Computed values

wet chemical oxidation of the Si-Si bond of SiH(SiH3)2-SiH3 (Si cluster model) with aqueous H2O2, 2 further explicit waters, etchant at 1 mol/L, an alternative to the lowest path found, one-step oxidation
functional: ωB97M-V/SMD//B3LYP-D4
remark: this method missed its lab check
Gibbs free energy barrier at 25 °C (largest rise from the reactants or any preceding minimum): 135.8 kJ mol⁻¹